Computed values

[r²SCAN] orthorhombic Sr2Al2O5 in Ima2: bulk modulus B0 = 140 GPa
[r²SCAN] hexagonal Hf9W4As in P6_3/mmc: volume = 20.2 Å³/atom
[HSE06+D3] Li2B2Se5 in C2/c: calculated Eg^dir = 2.69 eV, ρ = 4.59 g/cm^3, signed distance to the hull of all other phases (positive above) = -29 meV per atom
[r²SCAN] cubic cadmium oxide in Fm-3m: ΔE (zinc blende − this structure) = 93 meV per atom